cubic yttria (No. 206), Ca–N complex (Ca(Y)–N(O)), charge +2, spin 1, on the Y site with 6 O at a mean 2.28 Å, about C1 symmetry, nucleus: Ca with 5 O at 2.22 to 2.39 Å and 1 N at 2.45 Å, part of the defect, 2.45 Å from the atom with the most spin by r²SCAN on HSE06 geometries (remark: the isotropic part lacks core polarization) → isotropic ⁴³Ca hyperfine coupling a 1.86 MHz, anisotropic ⁴³Ca hyperfine constant b (A∥ = a + 2b) -0.81 MHz